Nb2PdTe6 (space group C2/m) was studied in r2SCAN+rVV10, where its density equals 7.15 g/cm³, its energy above competing phases equals 9 meV/atom, its cohesive energy equals 4.14 eV/atom and its states at Fermi level equals 0.25 per eV per atom.

As₂Se₂Te (space group C2/m) was studied in rev-vdW-DF2, where its density equals 5.63 g/cm³ and its energy above competing phases equals 1 meV/atom.